Computed values

With r²SCAN+rVV10, we obtain for a Sn atom (in C6H18N3Sn; bonded to 3 N, and to F of the surface) of reacted Sn(NMe2)4 (split into C6H18FN3Sn (with F from the slab, with no bond to the surface) and C2H6N (on Si)) on Si(100)-(2×1), with one F on each dimer atom (coverage 0.85 per nm²) (remark: other products may be lower) a shortest bond length Sn-N of 2.00 Å, a longest bond length Sn-N of 2.02 Å, a bond length Sn-F (to the surface) of 2.00 Å and a height above the adsorbate-free surface's top heavy atom of 2.2 Å.